Computed values

| Compound | Case | Method | Remark | Result |
|---|---|---|---|---|
| Cl-substituted, OH-terminated amorphous InGaZnO4 (rearranged, 3.4 OH nm⁻² replaced) | reaction OH(surface) + 1/2 Cl2(g) → Cl(surface) + 1/2 O2(g) + 1/2 H2(g), simulation cell with a 1.16 nm² cross-section parallel to the surface | RPBE//r2SCAN+rVV10 | not checked against measurements; a rebuilt layer, which a real surface needn't reach; one patch of a glass that a learned potential made | mean reaction energy (from zero up to this coverage) 0.81 eV |
| Si0.5Ge0.5(100)-(2×1), with one H on each dimer atom, after replacing 4.9 H per nm² by F | reaction H(surface) + 1/2 F2(g) → F(surface) + 1/2 H2(g), 1.23 nm² cell | RPBE//r2SCAN+rVV10 | r2SCAN+rVV10 missed its lab check on metals; a rebuilt layer, which a real surface needn't reach; one random arrangement of the alloy | mean reaction energy (from zero up to this coverage) -3.47 eV |
| bare Ru(0001) following hydrogen adsorption, 7.9 × 10¹⁴ cm⁻² H added | reaction H(g) → H(surface), simulation cell with a 0.76 nm² cross-section parallel to the surface | rev-vdW-DF2//r2SCAN+rVV10 | r2SCAN+rVV10 missed its lab check | mean reaction energy (from zero up to this coverage) -3.01 eV |
| RuAl(110) slab, initially bare, with N surface coverage of 12.0 atoms per square nanometre | reaction 1/2 N2(g) → N(surface), simulation cell with a 1.00 nm² cross-section parallel to the surface | r2SCAN+rVV10 | this method missed its lab check; a rebuilt layer, which a real surface needn't reach; r2SCAN+rVV10's magnetism here may be an artefact | mean reaction energy (from zero up to this coverage) -0.58 eV; mean reaction energy (from 8.0 per nm² up to this coverage) -0.74 eV |